Simulation summary

1. ScPtSn (space group P63mc, hexagonal): DFT (PBEsol) room-temperature resistivity 44.9 μΩ·cm
2. MoGe (space group P213, cubic): DFT (PBEsol) room-temperature resistivity 79.2 μΩ·cm
3. NiCuIn4 (space group I422, tetragonal): r2SCAN meta-GGA room-temperature resistivity 11.5 μΩ·cm
4. BaCaMo2N2 (space group P-4m2, tetragonal): DFT (PBEsol) room-temperature resistivity 23.1 μΩ·cm